DFT results

Calculations on the reaction F* + BF2* → BF3 (ligand's removal by a reducing agent's fragment; following BF3 → BF2* + F*; the grafted B is bonded to one Al of the surface) on adsorbate-free Al(111) (1.10 nm² cell) with r²SCAN+rVV10 yield a B-F distance at the transition state (a bond that the reaction forms) of 1.97 Å, a B-Al distance at the transition state (a bond that the reaction breaks) of 2.22 Å, a F-Al distance at the transition state (a bond that the reaction breaks) of 1.74 Å and a lower bound on the transition state's imaginary frequency of 167 cm-1.